Task: estimate the DD-RSH-CAM result for an As substitutional on Al in B3 AlSb.
Answer: nearest-neighbour distance d_NN of As (neighbour: Sb), charge -2 2.68 Å and As dopant offset from the lattice site at q = -2 1.17 Å